Ag on Pd's site in free-standing monolayer PdSe2 (pentagonal)
functional: dielectric-dependent range-separated hybrid r2SCAN
remark: such values missed their lab check
(0/+) defect level above the top of the valence band: 0.69 eV
donor ionization energy (0/+): 2.11 eV
Fermi-level position of the +1/0 charge-state transition, with the vacuum level as zero: -5.61 eV
acceptor ionization energy (−/0): 2.07 eV
(−/0) defect level below the bottom of the conduction band: 0.73 eV
Fermi-level position of the 0/-1 charge-state transition, with the vacuum level as zero: -4.23 eV